{"formula": "gas-phase reaction Si(OiPr)4 → SiH(OiPr)3 + Me2CO", "xc": "transition-state theory on r²SCAN-D4//PBE0-D3(BJ)", "remark": "not checked against measurements", "common logarithm of the unimolecular rate coefficient in the high-pressure limit (s⁻¹), 200 °C": -17.5, "common logarithm of the unimolecular rate coefficient in the high-pressure limit (s⁻¹), 300 °C": -12.1, "common logarithm of the unimolecular rate coefficient in the high-pressure limit (s⁻¹), 400 °C": -8.2}
{"formula": "gas-phase reaction SeH(SH) → Se + H2S", "xc": "transition-state theory on ωB97M-V//PBE0-D3(BJ)", "remark": "not checked against measurements; the saddle lies below the separated products; the products need a change of spin", "common logarithm of the unimolecular rate coefficient in the high-pressure limit (s⁻¹), 200 °C": -5.0, "common logarithm of the unimolecular rate coefficient in the high-pressure limit (s⁻¹), 300 °C": -1.9, "common logarithm of the unimolecular rate coefficient in the high-pressure limit (s⁻¹), 400 °C": 0.4}
{"formula": "gas-phase reaction NbHCl4 → NbCl3 + HCl", "xc": "transition-state theory on ωB97M(2)//ωB97M-V", "remark": "not checked against measurements; the products need a change of spin", "common logarithm of the unimolecular rate coefficient in the high-pressure limit (s⁻¹), 200 °C": -5.4, "common logarithm of the unimolecular rate coefficient in the high-pressure limit (s⁻¹), 300 °C": -2.0, "common logarithm of the unimolecular rate coefficient in the high-pressure limit (s⁻¹), 400 °C": 0.4}
{"formula": "gas-phase reaction GaCl2(NHEt) → GaHCl2 + HN=CHMe", "xc": "transition-state theory on CCSD(T)//PBE0-D3(BJ)", "remark": "not checked against measurements", "common logarithm of the unimolecular rate coefficient in the high-pressure limit (s⁻¹), 200 °C": -5.8, "common logarithm of the unimolecular rate coefficient in the high-pressure limit (s⁻¹), 300 °C": -2.5, "common logarithm of the unimolecular rate coefficient in the high-pressure limit (s⁻¹), 400 °C": -0.2}
{"formula": "gas-phase reaction Sn(OtBu)2 → Sn(OH)(OtBu) + Me2C=CH2", "xc": "transition-state theory on PBE0-D3(BJ)", "remark": "not checked against measurements", "common logarithm of the unimolecular rate coefficient in the high-pressure limit (s⁻¹), 200 °C": -12.5, "common logarithm of the unimolecular rate coefficient in the high-pressure limit (s⁻¹), 300 °C": -7.9, "common logarithm of the unimolecular rate coefficient in the high-pressure limit (s⁻¹), 400 °C": -4.7}
{"formula": "the gas-phase reaction SiH3(NMe2) → SiH2 + HNMe2", "xc": "transition-state theory on r²SCAN-D4//PBE0-D3(BJ)", "remark": "not checked against measurements; the saddle lies below the separated products", "common logarithm of the unimolecular rate coefficient in the high-pressure limit (s⁻¹), 200 °C": -15.1, "common logarithm of the unimolecular rate coefficient in the high-pressure limit (s⁻¹), 300 °C": -10.1, "common logarithm of the unimolecular rate coefficient in the high-pressure limit (s⁻¹), 400 °C": -6.6}
{"formula": "gas-phase reaction Li(OEt) → LiH + MeCHO", "xc": "transition-state theory on PBE0-D3(BJ)", "remark": "not checked against measurements; the saddle lies below the separated products", "common logarithm of the unimolecular rate coefficient in the high-pressure limit (s⁻¹), 200 °C": -5.9, "common logarithm of the unimolecular rate coefficient in the high-pressure limit (s⁻¹), 300 °C": -1.8, "common logarithm of the unimolecular rate coefficient in the high-pressure limit (s⁻¹), 400 °C": 1.0}
{"formula": "gas-phase reaction Y(NEt2)3 → YH(NEt2)2 + EtN=CHMe", "xc": "transition-state theory on PBE0-D3(BJ)", "remark": "not checked against measurements; the saddle lies below the separated products", "common logarithm of the unimolecular rate coefficient in the high-pressure limit (s⁻¹), 200 °C": -0.1, "common logarithm of the unimolecular rate coefficient in the high-pressure limit (s⁻¹), 300 °C": 3.7, "common logarithm of the unimolecular rate coefficient in the high-pressure limit (s⁻¹), 400 °C": 5.9}